crystal, space group, case, theory, remark, γ_surf [J m-2]
YCuS2, P212121, "(001) surface, 6.2 Å film", r2SCAN meta-GGA, -, 0.56
Zr8Au, I4/mmm, "(110) surface, 13.5 Å film", PET-MAD-S 1.6 (machine-learned potential), -, 1.87
Sc₂HfRu₃(101), P4/mmm, 12.1 Å thick layer, DFT (PBEsol), -, 2.54
Ta₅Fe(101), P4/mmm, 9.1 Å thick layer, HSE06 hybrid DFT, doubtful: it includes the strain energy of another functional's geometry, 2.86
ordered Hf₀.₅Ti₀.₅N(101̄0), P3̄m1, 8.9 Å thick layer, r2SCAN meta-GGA, -, 2.61
Fr₃Bi(110), Fm3̄m, 13.3 Å thick layer, BEEF-vdW, doubtful: it includes the strain energy of another functional's geometry, 0.10
HfTiNbN₃(112̄0), P3m1, 6.2 Å thick layer, HSE06 hybrid DFT, doubtful: it includes the strain energy of another functional's geometry, 2.59
ScAuAg(110), P4/mmm, 9.9 Å thick layer, SevenNet-0 (machine-learned potential), -, 0.90
MgTi₂Mo(110), P4/mmm, 9.1 Å thick layer, r2SCAN meta-GGA, -, 1.90
Ge₅Te₆(110), C2/m, 17.5 Å thick layer, r2SCAN meta-GGA, -, 0.12
Gd₂Tl(112̄0), P6₃/mmc, 5.4 Å thick layer, HISS, doubtful: it includes the strain energy of another functional's geometry, 0.79
CaAu₃Zn₃(0001), P6₃/m, 6.3 Å thick layer, HSE12, doubtful: it includes the strain energy of another functional's geometry, 0.87
Sc₆PdSi₂(101̄0), P6̄2m, 12.6 Å thick layer, SevenNet-l3i5 (machine-learned potential), -, 0.86
ScAsS(100), P4/nmm, 10.9 Å thick layer, DFT-LDA, doubtful: it includes the strain energy of another functional's geometry, 0.97
Nb₂W₅(101̄1), R3̄m, 7.6 Å thick layer, DFT (PBEsol), -, 3.70
AgAuTe(001), C2/m, 16.7 Å thick layer, PET-OMat-S (machine-learned potential), -, 0.20
MgGaAs(100), C2, 11.1 Å thick layer, HSE06 hybrid DFT, doubtful: it includes the strain energy of another functional's geometry, 0.50
LaNiSi₂(112̄0), R3̄m, 3.9 Å thick layer, HSE06 hybrid DFT, doubtful: it includes the strain energy of another functional's geometry, 1.38
In3Ga2Sn2, C2/m, "(100) surface, 5.1 Å film", DFT (PBEsol), -, 0.47
TaIr(001), Pmma, 14.4 Å thick layer, vdW-DF-cx, doubtful: it includes the strain energy of another functional's geometry, 3.12
Ti₅MnIr₆(001), P2/m, 13.2 Å thick layer, HSE06 hybrid DFT, not the ground state; doubtful: it includes the strain energy of another functional's geometry, 2.19
Pt5Cu, C2/m, "(110) surface, 10.7 Å film", DFT (PBEsol), -, 2.15
SrCa3Ge2, Pmc21, "(010) surface, 9.0 Å film", r2SCAN+D3(BJ)-ATM, -, 0.77
Ca₂PtPd(110), Fm3̄m, 9.7 Å thick layer, DFT-LDA, doubtful: it includes the strain energy of another functional's geometry, 0.97
MoRh3Al2, P4/mmm, "(110) surface, 6.1 Å film", vdW-DF-cx, doubtful: it includes the strain energy of another functional's geometry, 2.72
Ir(112̄0), R3̄m, 10.8 Å thick layer, HISS, doubtful: it includes the strain energy of another functional's geometry, 3.17
Cr2SbTe6, P-31m, "(11-20) surface, 10.5 Å film", MACE-MPA-0 (machine-learned potential), not the ground state, 0.41
TiPd₄Al₃(112̄0), R3̄m, 4.3 Å thick layer, r2SCAN meta-GGA, -, 1.46
NbW₂AlN₄(112̄0), P3m1, 6.0 Å thick layer, r2SCAN meta-GGA, -, 1.42
Pt₃Zn₂(110), P4/mmm, 6.0 Å thick layer, HSE06 hybrid DFT, doubtful: it includes the strain energy of another functional's geometry, 1.74
BaCo2N2, I4/mcm, "(101) surface, 5.0 Å film", DFT (PBEsol), -, 1.13
Sc₂GaSn₃(001), I4₁/amd, 7.5 Å thick layer, MACE-MPA-0 (machine-learned potential), -, 0.86